[rev-vdW-DF2] MeSH adsorbed on bare Mo(110), molecular adsorption, coverage 0.89 nm⁻² (remark: at best metastable, as a reacted form is lower in r2SCAN+rVV10): shortest bond from adsorbate S to surface Mo = 2.44 Å